Calculated properties

indium sulfide (In₅S₇) (space group No. 12), tellurium incorporated on the sulfur sublattice (Te_{S}) (site 3 of 4), substituted fraction x = 1/21
functional: PBEsol
substitutional energy: 0.78 eV

scheelite-type BaMoO₄, indium incorporated on the molybdenum sublattice (In_{Mo}), substituted fraction x = 1/4
functional: r2SCAN
substitutional energy: 10.02 eV

LaYIrZn intermetallic (space group No. 216), gadolinium incorporated on the lanthanum sublattice (Gd_{La}), substituted fraction x = 1/8
functional: PBEsol
substitutional energy: -0.39 eV

stannite Cu₂ZnGeSe₄ (space group No. 121), gallium incorporated on the germanium sublattice (Ga_{Ge}), substituted fraction x = 1/4
functional: rVV10
remark: doubtful: it includes the strain energy of another functional's geometry
substitutional energy: -0.86 eV

Ti₂IrRhCo₂Al₂ (space group No. 115), iron incorporated on the cobalt sublattice (Fe_{Co}) (site 1 of 2), substituted fraction x = 1/8
functional: r2SCAN
substitutional energy: 0.56 eV

ZnSnSb2 (space group I-42d), P substituting for Sn, 1 in 8
functional: LDA
remark: doubtful: it includes the strain energy of another functional's geometry
substitutional energy: 1.00 eV

HfPt₂Ni intermetallic (space group No. 123), tantalum incorporated on the hafnium sublattice (Ta_{Hf}), substituted fraction x = 1/8
functional: HSE06
substitutional energy: 2.15 eV

L12 MnNi3 (space group Pm-3m), Li substituting for Mn, 1 in 8
functional: r2SCAN+rVV10
substitutional energy: 1.36 eV